Task: estimate the HSE06 hybrid DFT result for H<sub>i</sub>–As<sub>N</sub> in Ga1 N1 (charge 0, spin 1/2, about Cs symmetry, nucleus: Ga with 1 H at 1.82 Å and 3 N at 1.96 to 1.97 Å, with the most spin) (remark: this charge is never the stable one; the isotropic part lacks core polarization).
Answer: principal ⁶⁹Ga hyperfine value (smallest in size) 2255 MHz, principal ⁶⁹Ga hyperfine value (middle in size) 2256 MHz and principal ⁶⁹Ga hyperfine value (largest in size) 2556 MHz

Task: estimate the rev-vdW-DF2 result for the band of the Si-O stretch of O bonded to Hf and Si (mixed with the Hf-O stretch of O bonded to Hf and Si; one mode per cell) at the reacting site after the step O-SiMe3* + HfCl4 → O-HfCl3* + SiMe3Cl (earlier: SiMe3(NMe2) binds at O-H and loses NMe2 as HNMe2) on Q³ α-cristobalite SiO<sub>2</sub>(101) surface (4.9 SiOH nm⁻²) (1.6 nm² surface cell) (remark: the product may have lower forms).
Answer: mean length of the stretching bonds 1.631 Å

Task: estimate the ωB97M-V//ωB97X-D3(BJ) result for the reactant complex of the gas-phase oxidative addition Rh(acac) + SiHCl3 → RhH(SiCl3)(acac) (triplet; acac: acetylacetonate) (remark: not checked against measurements; a ground state's spin is unsure).
Answer: enthalpy at 298 K relative to the separated reactants -65.5 kJ/mol

Task: estimate the rev-vdW-DF2 result for the band of the torsion of BH2 bonded to Si (one mode per cell) at the reacting site after the step BH3(g) → BH2* + H* (at the two atoms of one dimer (bare Si and bare Si)) on clean Si0.5Ge0.5(001)-2×1 (2.5 nm² cell) (remark: the product may have lower forms).
Answer: harmonic wavenumber 479 cm-1

Task: estimate the r²SCAN+rVV10 result for an unsupported (010) thin film of brookite-phase TiO<sub>2</sub> with 6 cation layers (2 adsorbed H<sub>2</sub>O per face per 47 Å² surface unit cell, indices based on a 9.2 × 5.4 × 5.1 Å unit cell) (remark: not checked against measurements).
Answer: mean bond length in cation layer 1 (counted from the surface, mean of both faces) 1.902 Å, mean bond length in cation layer 2 (counted from the surface, mean of both faces) 1.937 Å and mean bond length in cation layer 3 (counted from the surface, mean of both faces) 1.941 Å

Q: What does harmonic transition-state theory on RPBE//rev-vdW-DF2 give for the reaction Rh(acac)(CO)2* → Rh(acac)(CO)* + CO* on Rh(111) precovered with 7.6 CO per nm² (1.57 nm² cell, acac: acetylacetonate) (remark: may be too fast, as any rise to the separated fragments isn't counted; the reactant is unbound in this method, so this means little)?
A: The log10 of the forward rate constant in s⁻¹ (200 °C) is 8.1, the log10 of the forward rate constant in s⁻¹ (300 °C) is 9.0 and the log10 of the forward rate constant in s⁻¹ (400 °C) is 9.7.

Task: estimate the RPBE//r²SCAN+rVV10 result for the reaction Ge* + 4 Hhfac(g) → Ge vacancy holding 4 H + Ge(hfac)4(g) at a top Ge atom (originally bonded to 5 O) on bare rutile GeO2(110) (1.43 nm² cell) (remark: r2SCAN+rVV10 missed its lab check on which materials etch; sensitive to the slab's thickness).
Answer: overall reaction energy per atom removed 1.10 eV

Task: estimate the r²SCAN+rVV10 on r²SCAN geometries result for one impact of a neutral 25 eV Ar atom on β-Si<sub>3</sub>N<sub>4</sub>(0001) with 6.0 NH<sub>2</sub> and 6.0 NH per nm² and a NH<sub>2</sub>-for-Cl exchange density of 6.0 nm⁻² (normal incidence, aimed 0.1 Å from the highest Si atom, on a line passing 1.00 Å from an Cl 1.7 Å above the top and 0.10 Å from an Si 0.1 Å below the top, slab at 0 K, at the moment of greatest force on the projectile) (remark: not checked against measurements; one trajectory, not a mean).
Answer: potential energy (relative to the slab at rest and the projectile far away) 9.08 eV

Task: estimate the r2SCAN meta-GGA result for an O atom (bonded to 4 In; 3.82 Å from the defect) at an O vacancy (charge +2; the missing O was bonded to 3 In; nearest metals In at 2.3 Å, In at 2.3 Å, In at 2.4 Å, Zn at 3.1 Å and In at 3.6 Å) in amorphous In-Zn oxide (In:Zn = 2:1) (remark: not checked against measurements; a learned potential made the glass; without the cell's charged background, about 0.2 eV higher per unit of positive charge; with the core hole its sign may differ).
Answer: initial-state O 1s binding-energy shift (relative to its element's mean in the defect-free film) 0.39 eV and initial-state O 1s binding-energy shift (relative to the same atom without the defect) 0.09 eV

Q: What does HSE06 + one-dimensional multiphonon theory give for Hf on Ga's site next to a vacancy of Ga in beta-Ga2O3 in C2/m (on the Ga site with 4 O neighbours at a mean 1.84 Å and the Ga site with 4 O neighbours at a mean 1.84 Å, net spin 2 μB at charge 0 and 1 μB at charge -1) (remark: it has rearranged away from the named sites; one charge is never the lowest (negative U); the carrier changes its orbital on the way; from an extrapolated curve; such values missed their lab check badly, and real capture can be far faster)?
A: The direct multiphonon capture cross-section at 300 K (electron capture at charge 0) is 4.9e-18 cm², the direct multiphonon capture cross-section at 150 K (electron capture at charge 0) is 2e-18 cm², the direct multiphonon capture cross-section at 450 K (electron capture at charge 0) is 1.1e-17 cm², the direct multiphonon capture coefficient at 300 K (electron capture at charge 0) is 1.1e-10 cm³/s and the activation energy of the capture cross-section near 300 K (electron capture at charge 0) is 0.05 eV.

Q: What does PBEsol on HSE06 geometries give for Y<sub>Zr</sub>–N<sub>O</sub> in monoclinic ZrO<sub>2</sub> in P2<sub>1</sub>/c (charge +3, spin 1/2, on the O site with 3 Zr at a mean 2.09 Å, about C1 symmetry, nucleus: Zr with 7 O at 2.02 to 2.31 Å and 1 N at 2.62 Å, 2.62 Å from the atom with the most spin) (remark: the isotropic part lacks core polarization)?
A: The axial ⁹¹Zr hyperfine coupling b (A∥ = a + 2b) is -1.22 MHz.

Task: estimate the PW6B95-D3(BJ)//ωB97X-D3(BJ) result for the gas-phase oxygen transfer Ir(hfac)(CO) + N2O → IrO(hfac)(CO) + N2 (hfac: hexafluoroacetylacetonate) (remark: the same calculation in ωB97M-V missed its lab check on activation energies; strong spin-orbit coupling is left out; a far lower saddle may exist).
Answer: activation enthalpy at 298 K (from separated reactants, singlet path) -0.7 kJ/mol

Task: estimate the r2SCAN meta-GGA result for Be on Ga's site in CuAu-I ordered InGaAs2 in P-4m2 (an ordered alloy, in its lowest form at each charge) (remark: not checked against measurements).
Answer: lowest principal value of the elastic dipole (positive if it expands the crystal) (charge -1, Fermi level at the valence band top) -6.4 eV, middle principal value of the elastic dipole (positive if it expands the crystal) (charge -1, Fermi level at the valence band top) -6.4 eV and highest principal value of the elastic dipole (positive if it expands the crystal) (charge -1, Fermi level at the valence band top) -3.8 eV

Task: estimate the HSE06 on r²SCAN+rVV10 geometries result for a 5-layer stack of MoSe<sub>2</sub> in AbA BcB CaC AbA CaC stacking (stacking order: bottom → top, anions: uppercase) (remark: not checked against measurements).
Answer: valence band maximum relative to the vacuum above (at Γ) -5.418 eV, share of the valence band maximum on layer 1 from the bottom 1 %, share of the valence band maximum on layer 2 from the bottom 11 %, share of the valence band maximum on layer 3 from the bottom 36 %, share of the valence band maximum on layer 4 from the bottom 42 % and share of the valence band maximum on layer 5 from the bottom 10 %

Task: estimate the r²SCAN on r²SCAN+rVV10 geometries result for a surface Co atom (bonded to 7 Si, and to Zr of the adsorbate; 0.6 Å below the adsorbate-free surface's top heavy atom; one of 3 alike) beside intact adsorbed ZrCp(NMe2)3 on pristine CoSi<sub>2</sub>(111) terminated by a complete Si–Co–Si triple layer (adsorbate coverage of 0.91 per nm²) (remark: partly dissociated, with a bond stretched by over 18%).
Answer: Bader charge of Co (ground state) -1.15 e and Bader charge of Co (with the core hole, counting its charge) -0.86 e

Task: estimate the rev-vdW-DF2 result for I/CoSi(100) (Co/Si termination, Si precoverage 13.7 nm⁻²) (supercell area of 1.17 nm²) (remark: this method missed its lab check on clean surfaces).
Answer: adsorption energy (negative if bound) -2.66 eV and change in adsorption energy from the clean surface (positive if weaker) 0.05 eV

Task: estimate the ωB97M(2) with measured sublimation enthalpies result for the reaction 1/3 [CuCl]3(g) + 1/4 (CH3)2NNH2(g) → Cu(s) + 1/4 CH2NH(g) + 1/4 HCN(g) + HCl(g) (remark: the same calculation in ωB97M-V missed its lab check).
Answer: reaction enthalpy at 298 K 0.50 eV

Q: What does r2SCAN meta-GGA give for cleavage on the (110) plane of Al1 Sb1 in F-43m (cleavage across an interplanar gap of 2.18 Å, exposing Al and Sb atoms on each side)?
A: The traction (at a rigid opening of 0.15 Å) is 5.89 GPa, the traction (at a rigid opening of 0.3 Å) is 9.68 GPa, the traction (at a rigid opening of 0.45 Å) is 11.9 GPa, the traction (at a rigid opening of 0.6 Å) is 12.8 GPa, the traction (at a rigid opening of 0.7 Å) is 13.0 GPa and the traction (at a rigid opening of 0.8 Å) is 12.9 GPa.

Task: estimate the r²SCAN+rVV10 result for the reaction 1/2 O2(g) → O(surface) on initially clean Ir(100) after adsorption of 0.9 O atoms per nm² (1.18 nm² supercell) (remark: this method missed its lab check).
Answer: mean reaction energy (from zero up to this coverage) -2.13 eV

Q: What does ωB97M-V/SMD//B3LYP-D4 give for the fourth transition state in the aqueous cleavage of the Si-N bond of Si(NHSiH<sub>3</sub>)(NH<sub>2</sub>)<sub>2</sub>-NHSiH<sub>3</sub> (a cluster model of silicon nitride) by water (helped by NH<sub>3</sub>) (3 further explicit waters, etchant at 1 mol/L, associative path; at this point: Si-N breaks)?
A: The Si-N Wiberg bond order (bond to the leaving group) is 0.22, the intrinsic atomic orbital charge on the central Si is 1.73 e and the intrinsic atomic orbital charge on the leaving N is -0.96 e.

Q: What does r2SCAN meta-GGA give for a Zn atom (bonded to 4 O; 3.62 Å from the defect) at an O vacancy with one H 2.2 Å away (charge -1; as H on metal; the missing O was bonded to 2 Ga and 1 Zn; the metals nearest to the vacant site are Ga at 1.6 Å, Ga at 1.6 Å, Zn at 2.1 Å, Ga at 3.2 Å and Zn at 3.4 Å) in a-InGaZnO<sub>4</sub> (cooling rate 3 K/ps) (remark: such values missed their lab check; a learned potential made the glass; metals trap two of the electrons, and in HSE06 such forms are almost never as stable as charge +1)?
A: The quadrupole coupling C_Q of ⁶⁷Zn is 13.7 MHz and the field-gradient asymmetry η is 0.42.

Task: estimate the HISS result for V<sub>O</sub>–Sc<sub>Hf</sub> in Hf1 O4 Zr1 in Pc (2Hf+2Zr-coordinated O site (mean 2.19 Å), net spin polarization 0 μB in the -1 charge state and 1 μB in the -2 charge state) (remark: the pair isn't bound at some charges; the host also self-traps holes; such values missed their lab check).
Answer: emission width at 0 K (hole capture at charge -2) 0.51 eV

Task: estimate the TASK on r²SCAN geometries result for ZnO (P63mc) with Mn on 1.39% of the Zn sites (5.9×10²⁰ cm⁻³) (periodic array of neutral dopants, at the undoped r2SCAN lattice, no spin-orbit coupling) (remark: not checked against measurements).
Answer: band velocity relative to the undoped band's (corrected for the array's band folding, conduction band, at the level that one electron per dopant would reach) 1, spectral weight kept by the unfolded band (conduction band, at the level that one electron per dopant would reach) 100 %, share of the band on Mn (conduction band, at the level that one electron per dopant would reach) 0.5 % and share of the band on the replaced atom before doping (conduction band, at the level that one electron per dopant would reach) 0.7 %

Q: What does HSE06 ΔSCF on r²SCAN geometries give for a Ga atom (neighbours O at 1.84, 1.86 and 1.87 Å; H at 1.66 Å; nearest metal Zn at 2.71 Å; 1.66 Å from the defect) at an O vacancy holding one H (charge +1; as H on metal; the missing O was bonded to 1 Ga and 2 Zn; nearest metals Ga at 1.7 Å, Zn at 1.9 Å, Zn at 3.3 Å, Zn at 3.3 Å and Ga at 3.3 Å) in amorphous Ga-Zn-O with Ga:Zn = 1:2 (remark: not checked against measurements; a learned potential made the glass; without the cell's charged background, about 0.2 eV higher per unit of positive charge)?
A: The core-level Ga 2p binding-energy shift (relative to its element's mean in the defect-free film) is 0.70 eV.